r2SCAN+rVV10 run on LiBaSb (lithium barium antimonide) (P63/mmc) finished: valence-band DOS effective mass = 0.612 mₑ, energy separation to the next band at the valence band maximum = 0.02 eV, e–h directional contrast = 3.9, average effective mass of the heavier carrier = 0.43 mₑ